First-principles data

compound	symmetry	case	method	remark	result
Al7BN8	#8	W-on-Al substitution, alloy with ordered site occupancy, 4b crystallographic site with 4 adjacent nitrogen atoms, 1.90 Å away on average	DFT-r2SCAN	-	nearest-neighbour distance d_NN of W (neighbour: N), charge +3 1.81 angstrom; off-center distance of the W dopant, charge state +3 0.13 angstrom; nearest-neighbour distance d_NN of W (neighbour: N), charge +2 1.82 angstrom; off-center distance of the W dopant, charge state +2 0.16 angstrom; nearest-neighbour distance d_NN of W (neighbour: N), charge +1 1.94 angstrom; off-center distance of the W dopant, charge state +1 0.19 angstrom
InN	-	W interstitial	DD-RSH-CAM	this charge state isn't settled	nearest-neighbour distance d_NN of W (neighbour: N), charge +6 1.85 angstrom; nearest-neighbour distance d_NN of W (neighbour: N), charge +5 1.86 angstrom
ordered Ga0.125Al0.875N	#8	W-on-Al substitution, alloy with ordered site occupancy, 4b crystallographic site with 4 adjacent nitrogen atoms, 1.89 Å away on average	DFT-HSE06	-	nearest-neighbour distance d_NN of W (neighbour: N), charge +3 1.86 angstrom; off-center distance of the W dopant, charge state +3 0.04 angstrom; nearest-neighbour distance d_NN of W (neighbour: N), charge +2 1.89 angstrom; off-center distance of the W dopant, charge state +2 0.11 angstrom; nearest-neighbour distance d_NN of W (neighbour: N), charge +1 1.97 angstrom; off-center distance of the W dopant, charge state +1 0.19 angstrom
InAl7N8	Cm	W on Al's site, an ordered alloy, on the 4b site with 4 N neighbours at a mean 1.90 Å	DD-RSH-CAM	-	nearest-neighbour distance d_NN of W (neighbour: N), charge +3 1.85 angstrom; off-center distance of the W dopant, charge state +3 0.04 angstrom; nearest-neighbour distance d_NN of W (neighbour: N), charge +2 1.89 angstrom; off-center distance of the W dopant, charge state +2 0.08 angstrom; nearest-neighbour distance d_NN of W (neighbour: N), charge +1 1.98 angstrom; off-center distance of the W dopant, charge state +1 0.16 angstrom
YAl3N4	Cm	W on Y's site, an ordered alloy	DFT-r2SCAN	-	nearest-neighbour distance d_NN of W (neighbour: N), charge +3 1.85 angstrom; off-center distance of the W dopant, charge state +3 0.03 angstrom; nearest-neighbour distance d_NN of W (neighbour: N), charge +2 1.89 angstrom; off-center distance of the W dopant, charge state +2 0.01 angstrom; nearest-neighbour distance d_NN of W (neighbour: N), charge +1 1.96 angstrom; off-center distance of the W dopant, charge state +1 0.13 angstrom
ordered Sc0.125Al0.875N	#8	W-on-Sc substitution, chemically ordered alloy	DFT-HSE06	-	nearest-neighbour distance d_NN of W (neighbour: N), charge 0 1.98 angstrom; off-center distance of the W dopant, charge state 0 0.25 angstrom; nearest-neighbour distance d_NN of W (neighbour: N), charge -1 2.03 angstrom; off-center distance of the W dopant, charge state -1 0.48 angstrom; nearest-neighbour distance d_NN of W (neighbour: N), charge -2 2.10 angstrom; off-center distance of the W dopant, charge state -2 0.33 angstrom
wurtzite GaN	P63mc	W on Ga's site	DFT-HSE06	-	nearest-neighbour distance d_NN of W (neighbour: N), charge +3 1.86 angstrom; off-center distance of the W dopant, charge state +3 0.03 angstrom; nearest-neighbour distance d_NN of W (neighbour: N), charge +2 1.91 angstrom; off-center distance of the W dopant, charge state +2 0.07 angstrom; nearest-neighbour distance d_NN of W (neighbour: N), charge +1 1.97 angstrom; off-center distance of the W dopant, charge state +1 0.10 angstrom
h-BN	P63/mmc	W on B's site	r2SCAN+rVV10	-	nearest-neighbour distance d_NN of W (neighbour: N), charge -1 1.96 angstrom; off-center distance of the W dopant, charge state -1 1.47 angstrom; nearest-neighbour distance d_NN of W (neighbour: N), charge -2 2.02 angstrom; off-center distance of the W dopant, charge state -2 1.50 angstrom